{"compound": "Ti2NbSiC4", "space_group": "P3m1", "method": "PBEsol", "calculated E_gap [eV]": 0.0}
{"compound": "ZrY2P3", "space_group": "I4/mmm", "system": "(100) surface, 3.9 Å film", "method": "vdW-DF3-opt1", "work function [eV]": 3.5}
{"compound": "PdCoSn4", "space_group": "P4/mmm", "method": "mBEEF", "N(E) within ~0.4 eV of EF [states/eV per atom]": 0.361}
{"compound": "CuAg3La2", "space_group": "Pmm2", "method": "PBEsol", "N(E) within ~0.4 eV of EF [states/eV per atom]": 0.751, "GH [GPa]": 19.09, "Young's modulus (Voigt–Reuss–Hill average) [GPa]": 52.22, "polycrystalline Poisson's ratio ν (Hill average)": 0.368, "speed of sound (longitudinal, polycrystalline) [km s⁻¹]": 3.357, "transverse wave speed cT in a polycrystalline solid [km s⁻¹]": 1.534}
{"compound": "Sc2Pd3Sn2", "space_group": "R3m", "system": "(11-20) surface, 6.8 Å film", "method": "PBEsol", "N(E) within ~0.2 eV of EF [states/eV per atom]": 0.590}
{"compound": "Al4CuNi2Pt", "space_group": "P4mm", "system": "(110) surface, 10.3 Å film", "method": "r2SCAN+rVV10", "calculated E_gap [eV]": 0.0}
{"compound": "titanium(II) selenide", "space_group": "Pnma", "expt.": "TiSe (phase not stated): formation enthalpy -222 kJ/mol (298.15 K, provisional value, uncertainty 42 kJ/mol, phase homogeneity range uncertain, calorimetry)", "method": "PBEsol", "E_form [eV atom⁻¹]": -1.2}
{"compound": "NaSrVF6", "space_group": "P312", "method": "AK13", "calculated largest Eg near the Fermi energy [eV]": 3.615, "calculated HOMO-LUMO gap [eV]": 1.384}
{"compound": "ordered In0.2Ga0.8P", "space_group": "R3m", "system": "(11-20) surface, 3.9 Å film", "method": "HSE06", "calculated direct gap Eg,dir [eV]": 2.738}
{"compound": "SrCo2Sb2", "space_group": "I4/mmm", "system": "(101) surface, 4.0 Å film", "method": "PBEsol", "work function [eV]": 4.3}
{"compound": "SrCaZn2Si2", "space_group": "P-3m1", "system": "(11-20) surface, 10.5 Å film", "method": "HSE06", "remark": "doubtful: it includes the strain energy of another functional's geometry", "specific surface energy [J/m^2]": 1.1}
{"compound": "SnZnBa2", "space_group": "Fm-3m", "method": "MACE-MPA-0+D3(BJ) (machine-learned potential)", "remark": "without LO-TO splitting", "highest-frequency Γ mode without LO–TO splitting [1/cm]": 94}
{"compound": "AuNiPdMn", "space_group": "I-4m2", "system": "point defect Zn_Ni, 1 in 8", "method": "r2SCAN", "remark": "doubtful", "energy of substitution [eV]": -1.2}
{"compound": "Co2Sc7Se2", "space_group": "Imm2", "system": "(010) surface, 6.9 Å film", "method": "LDA", "remark": "doubtful: it includes the strain energy of another functional's geometry", "specific surface energy [J/m^2]": 1.9}
{"compound": "SnLa5Te4", "space_group": "I4/m", "method": "mBEEF", "N(E) within ~0.2 eV of EF [states/eV per atom]": 0.607}
{"compound": "InBi4Se7", "space_group": "P-3m1", "system": "neutral Se vacancy (site 3 of 4), 36-atom cell, from the pure elements", "method": "LDA", "remark": "doubtful: it includes the strain energy of another functional's geometry", "energy of formation [eV]": 1.7}